Simulation summary

Compound; Symmetry; System; Functional; Remark; Result
Cu; Fm-3m; F trapped at a vacancy, F next to 12 Cu; r2SCAN; not checked against measurements; interstitial F–vacancy binding energy without zero-point correction (positive = attractive) 2.08 eV
Ta2N; P-31m; F trapped at a vacancy of Ta, F next to 3 Ta and 3 N; r2SCAN+rVV10 on rescaled r2SCAN geometries; not checked against measurements; "interstitial F–vacancy binding energy without zero-point correction (positive = attractive) 2.56 eV; vacancy trap binding energy for the fluorine interstitial (attraction positive, r2SCAN ZPVE included) 2.58 eV"
Ti2N; P42/mnm; F trapped at a vacancy of N, F next to 6 Ti; r2SCAN; not checked against measurements; "interstitial F–vacancy binding energy without zero-point correction (positive = attractive) 0.73 eV; ZPE-corrected binding energy of interstitial fluorine to the vacancy (positive for attraction) 0.72 eV"
Pd2Si; P-62m; F trapped at a vacancy of Si, the lowest of the inequivalent Si sites, F next to 1 Si, host Si displaced off the lattice sites; RPBE on rescaled r2SCAN geometries; not checked against measurements; "interstitial F–vacancy binding energy without zero-point correction (positive = attractive) 0.62 eV; vacancy trap binding energy for the fluorine interstitial (attraction positive, r2SCAN ZPVE included) 0.63 eV"
cubic Ag; Fm-3m; vacancy-trapped fluorine, F in 12-fold Ag coordination; RPBE on rescaled r2SCAN geometries; not checked against measurements; interstitial F–vacancy binding energy without zero-point correction (positive = attractive) 1.10 eV
CoSi; P213; F trapped at a vacancy of Si, F next to 6 Co and 3 Si; RPBE on rescaled r2SCAN geometries; not checked against measurements; "interstitial F–vacancy binding energy without zero-point correction (positive = attractive) 3.15 eV; vacancy trap binding energy for the fluorine interstitial (attraction positive, r2SCAN ZPVE included) 3.18 eV"
cubic WN; Pm-3m; one F atom captured by the N monovacancy, F with 4 W and 8 N neighbors; r2SCAN+rVV10 on rescaled r2SCAN geometries; "not checked against measurements; the lowest interstitial has a host atom off its site, which may take a high barrier to reach; in the undisturbed crystal it would dissolve less, bind to vacancies much more strongly and perhaps move faster"; "interstitial F–vacancy binding energy without zero-point correction (positive = attractive) 3.32 eV; vacancy trap binding energy for the fluorine interstitial (attraction positive, r2SCAN ZPVE included) 3.32 eV"
hexagonal TaSi2; P6_222; one F atom captured by the Si monovacancy, F with 1 Si and 1 Ta neighbors; PBEsol on rescaled r2SCAN geometries; not checked against measurements; "interstitial F–vacancy binding energy without zero-point correction (positive = attractive) 2.77 eV; vacancy trap binding energy for the fluorine interstitial (attraction positive, r2SCAN ZPVE included) 2.79 eV"
ScAl; Pm-3m; F trapped at a vacancy of Sc, F next to 2 Al and 3 Sc; RPBE on rescaled r2SCAN geometries; not checked against measurements; "interstitial F–vacancy binding energy without zero-point correction (positive = attractive) 0.31 eV; vacancy trap binding energy for the fluorine interstitial (attraction positive, r2SCAN ZPVE included) 0.30 eV"
Pt; Fm-3m; F trapped at a vacancy, F next to 12 Pt; RPBE on rescaled r2SCAN geometries; "not checked against measurements; run without spin, though r2SCAN would give the crystal moments"; "interstitial F–vacancy binding energy without zero-point correction (positive = attractive) 2.49 eV; vacancy trap binding energy for the fluorine interstitial (attraction positive, r2SCAN ZPVE included) 2.53 eV"
cubic OsAl; Pm-3m; one F atom captured by the Al monovacancy, F adjacent to 2 Al, after one Os hops from its regular site into the Al vacancy; r2SCAN; "not checked against measurements; the lone vacancy reconstructs, with one Os atom moved from its own site to a site of Al"; "interstitial F–vacancy binding energy without zero-point correction (positive = attractive) 3.29 eV; ZPE-corrected binding energy of interstitial fluorine to the vacancy (positive for attraction) 3.32 eV"
tetragonal Ru2Al3; I4/mmm; one F atom captured by the Ru monovacancy, F in 5-fold Al coordination; r2SCAN+rVV10 on rescaled r2SCAN geometries; not checked against measurements; "interstitial F–vacancy binding energy without zero-point correction (positive = attractive) 3.18 eV; vacancy trap binding energy for the fluorine interstitial (attraction positive, r2SCAN ZPVE included) 3.19 eV"